1. TiGe3N4O2 (P1): r2SCAN meta-GGA average distance from Ti to its 4 nearest neighbors 1.879 Å